Compound, Space group, Functional, Computed electronic band gap [eV]
GaTeSiAs, P3m1, HSE06+D3, 1.02